1. Ag9Li in P4/mmm: DFT (PBEsol) (remark: without LO-TO splitting) ω_max(Γ) 352 cm-1
2. La2Br4ICl in Amm2, [010], [100] shear strain component = +1.2%: DFT (r2SCAN) (remark: without LO-TO splitting) ω_max(Γ) 214 cm-1
3. K2AcSbTe4 in P2/m: DFT (PBEsol) (remark: without LO-TO splitting) ω_max(Γ) 139 cm-1
4. NaMgSb in F-43m: DFT (PBEsol) (remark: without LO-TO splitting) ω_max(Γ) 202 cm-1
5. TaMo2 in P4/mmm: PET-OMat-S (machine-learned potential) (remark: without LO-TO splitting) ω_max(Γ) 249 cm-1
6. NbRh2Cu in P4/mmm: DFT (PBEsol) (remark: without LO-TO splitting) ω_max(Γ) 232 cm-1
7. Ti3Ru in Immm, -1% (001) biaxial strain: DFT (PBEsol) (remark: without LO-TO splitting) ω_max(Γ) 300 cm-1
8. Rb3Sc2AlSb3H3 in R3: DFT (PBEsol) (remark: without LO-TO splitting) ω_max(Γ) 1558 cm-1
9. ZnHgSe2 in Cm, uniaxial strain ε = -1% along [001]: DFT (r2SCAN) (remark: without LO-TO splitting) ω_max(Γ) 208 cm-1
10. TaAl2 in Cmmm: DFT (PBEsol) (remark: without LO-TO splitting) ω_max(Γ) 363 cm-1
11. Hg3S2Se in Immm, on the lattice of Cd3S2Se: DFT (PBEsol) (remark: without LO-TO splitting) ω_max(Γ) 228 cm-1
12. SrZnSO5 in C2/c: PET-OMat-S (machine-learned potential) (remark: without LO-TO splitting) ω_max(Γ) 747 cm-1
13. stannite Cu2HgGeTe4 in I-42m: DFT (r2SCAN) (remark: without LO-TO splitting) ω_max(Γ) 222 cm-1
14. LiSn2I5 in C2, uniaxial strain ε = +1% along [100]: DFT (PBEsol) (remark: without LO-TO splitting) ω_max(Γ) 218 cm-1
15. Sr2Ni2GaGe in P4mm: SevenNet-l3i5 (machine-learned potential) (remark: without LO-TO splitting) ω_max(Γ) 217 cm-1
16. KCN in Pmmn, +2.25% shear strain between [001] and [100]: r²SCAN+D3(BJ) (remark: without LO-TO splitting) ω_max(Γ) 2148 cm-1
17. Ti7AlN2 in Fm-3m: DFT (PBEsol) (remark: without LO-TO splitting) ω_max(Γ) 642 cm-1
18. Zn2LaSi2 in P4/mmm: DFT (PBEsol) (remark: without LO-TO splitting) ω_max(Γ) 425 cm-1
19. LiZnPSe4 in I-4: MACE-MPA-0 (machine-learned potential) (remark: without LO-TO splitting) ω_max(Γ) 372 cm-1
20. Ga2Al4P3As3 in P-4m2: DFT (r2SCAN) (remark: without LO-TO splitting) ω_max(Γ) 460 cm-1
21. Pb2Ag2SeTeF2 in P4mm: DFT (r2SCAN) (remark: without LO-TO splitting) ω_max(Γ) 243 cm-1
22. Sn3Si2 in I41/amd: hybrid DFT (HSE06) (remark: without LO-TO splitting) ω_max(Γ) 400 cm-1
23. chalcopyrite ZnSnN2, +0.5% (001) biaxial strain: DFT (PBEsol) (remark: without LO-TO splitting) ω_max(Γ) 636 cm-1
24. Hf2Ti3Mn in R-3m: DFT (r2SCAN) (remark: without LO-TO splitting) ω_max(Γ) 262 cm-1
25. Ga4P3As in R3m: DFT (PBEsol) (remark: without LO-TO splitting) ω_max(Γ) 374 cm-1
26. wurtzite CdSe in P63mc, at 6 GPa: DFT (PBEsol) (remark: without LO-TO splitting) ω_max(Γ) 216 cm-1
27. MgSeO4 in I-4: DFT (r2SCAN) (remark: without LO-TO splitting) ω_max(Γ) 912 cm-1
28. ZrNi2Si2 in I4/mmm, -0.75% (110) biaxial strain: hybrid DFT (HSE06) (remark: without LO-TO splitting) ω_max(Γ) 496 cm-1
29. Zn4SSe2Te in Amm2: Stillinger-Weber (force field) (remark: without LO-TO splitting) ω_max(Γ) 413 cm-1
30. Ir4Ga3Ge in P4/mmm, on the lattice of Co4Ga3Ge: DFT (r2SCAN) (remark: without LO-TO splitting) ω_max(Γ) 331 cm-1
31. V2Al in Cmcm, at 3 gigapascals: PET-OMat-S (machine-learned potential) (remark: without LO-TO splitting) ω_max(Γ) 390 cm-1
32. Ta2N in P63/mmc: PET-MAD-S 1.6 (machine-learned potential) (remark: without LO-TO splitting) ω_max(Γ) 590 cm-1